We ran r2SCAN with spin–orbit coupling + Boltzmann transport with a constant mean free path on YNi2 (Fd-3m) (r2SCAN structure) (remark: not checked against measurements) and found that its relative resistivity change in a transverse magnetic field (orbital effect, averaged over three axes, B times mean free path of 100 T nm) is 3.2 %, its relative resistivity change in a transverse magnetic field (orbital effect, averaged over three axes, B times mean free path of 1000 T nm) is 62 %, its longitudinal orbital magnetoresistance Δρ/ρ at Bℓ = 100 T nm, averaged over three axes is 0.72 % and its longitudinal orbital magnetoresistance Δρ/ρ at Bℓ = 1000 T nm, averaged over three axes is 11 %. When an O atom (bonded to H and C, and to W of the surface) of intact adsorbed iPrOH on pristine W(110) (coverage = 0.88/nm2) is calculated with PBEsol ΔSCF on r2SCAN+rVV10 geometries (remark: not checked against measurements), the core-level O 1s binding-energy shift (relative to O bonded to H and C in gaseous iPrOH, after adding the adsorbate-free surface's work function) is -0.12 eV.